[HSE06] orthorhombic Si₂CN₄ (silicon carbodiimide nitride) (Aea2, orthorhombic), Fe_C defect (remark: less sure for a partly filled d or f shell; the host's gap may be too narrow; this method missed its lab check): (+/0) CTL above the VBM = 1.11 eV, (+/0) CTL below the CBM = 4.67 eV, (0/-) CTL above the VBM = 2.90 eV, (0/-) CTL below the CBM = 2.88 eV
[HSE06] B-diniobium pentoxide, Wᵢ defect (remark: a lower state may be missing; spin-orbit coupling matters here, and is left out; less sure for a partly filled d or f shell; the host's gap is unsure; this method missed its lab check): (2+/0) CTL above the VBM = 3.54 eV, (2+/0) CTL below the CBM = 0.54 eV
[r2SCAN] 4H-carborundum, Mg_Si–V_Si complex, both defects at cubic (k) sites of the Si sublattice, net magnetic moment 1 μB at q = -1 and 2 μB at q = -2, not the lowest-energy form but a metastable one at q = -2 (remark: the same atoms are lower as another defect; may be a broken-symmetry spin state; the spin is unsure; the pair isn't bound at some charges; this method missed its lab check): (-/2-) CTL above the VBM = 1.09 eV, (-/2-) CTL below the CBM = 1.51 eV
[DD-r²SCAN] rhombohedral lanthanum aluminium oxide (R3̄c, rhombohedral), F_O–Mg_Al complex, energetically preferred configuration in each charge state (remark: not checked against measurements): (2+/+) CTL above the VBM = 0.48 eV